1. Al(CH3CH(CH2)CH3)2Cp/Ni2Al3(10-11) (Al-terminated): rev-vdW-DF2 (remark: this method missed its lab check on binding energies; an adsorbate's ring lies on the surface, and has nearly left its metal) harmonic free energy of adsorption at 10 Pa (200 °C) -0.56 eV, harmonic free energy of adsorption at 10 Pa (300 °C) -0.23 eV, harmonic free energy of adsorption at 10 Pa (400 °C) 0.09 eV
2. Ru(C6H6)(chd) adsorbed on Al/Ru-terminated RuAl(110), chd: 1,3-cyclohexadiene: r2SCAN+rVV10//rev-vdW-DF2 (remark: the same calculation in rev-vdW-DF2 missed its lab check on binding energies; the slab's lower magnetic state isn't used) harmonic free energy of adsorption at 10 Pa (200 °C) 0.05 eV, harmonic free energy of adsorption at 10 Pa (300 °C) 0.32 eV, harmonic free energy of adsorption at 10 Pa (400 °C) 0.59 eV
3. CH3CHCH2/Pt(111): r2SCAN+rVV10//rev-vdW-DF2 (remark: the same calculation in rev-vdW-DF2 missed its lab check on binding energies) harmonic free energy of adsorption at 10 Pa (200 °C) -0.46 eV, harmonic free energy of adsorption at 10 Pa (300 °C) -0.18 eV, harmonic free energy of adsorption at 10 Pa (400 °C) 0.08 eV
4. AlClI2* on Al-terminated D0₂₃ (tI16) ZrAl3(110): RPBE//rev-vdW-DF2 (remark: the same calculation in rev-vdW-DF2 missed its lab check on binding energies; some starts fell apart, so it may be short-lived) harmonic free energy of adsorption at 10 Pa (200 °C) -0.16 eV, harmonic free energy of adsorption at 10 Pa (300 °C) 0.11 eV, harmonic free energy of adsorption at 10 Pa (400 °C) 0.38 eV